DFT results

Ce-doped antipolar orthorhombic Pbca ZrO2 with 6.25% of the cation sites occupied by Ce, polar-phase (111) in-plane lattice, ε_∥ = -1%, this phase in its lowest-energy epitaxial orientation, single quasirandom Zr30Ce2O64 supercell; r2SCAN+rVV10 (remark: not checked against measurements); energy relative to the polar orthorhombic Pca2_1 film: -10.9 meV per formula unit
dissociation of adsorbed Al(N(CH3)3) into adsorbed Al and adsorbed N(CH3)3 on Al/Co-terminated CoAl(110); r2SCAN+rVV10//rev-vdW-DF2 (remark: the same calculation in rev-vdW-DF2 missed its lab check; the slab's lower magnetic state isn't used); forward activation barrier from the adsorbed reactant: 1.30 eV
Ir (space group #225), substitutional Ti solute on the Ir site at a coherent (111) twin boundary; PBEsol on r2SCAN geometries (remark: not checked against measurements; the reference site may not be converged); segregation energy at the site closest to the fault plane (negative = bound): -0.126 eV; segregation energy at the lowest-energy site near the fault (negative = bound): -0.150 eV
bare Cu(111) slab, reaction toluidine → C7H8N* + H* (by N-H scission; toluidine = p-toluidine), simulation cell cross-section 0.88 nm²; optB88-vdW//r2SCAN+rVV10 (remark: not checked against measurements); ΔE_rxn (separated reactants → adsorbed products, surface annealed): -0.42 eV